Compound & Space group & Method & Remark & ΔH_mix relative to ZnSe (F-43m) and ZnS (F-43m) [meV/atom] \\
\hline
Zn4SeS3 & P-43m & PBE+U & doubtful: it includes the strain energy of another functional's geometry & 7.483 \\
Zn3Se2S & Imm2 & PET-OMAD-S+D3(BJ) (machine-learned potential) & - & 4.384 \\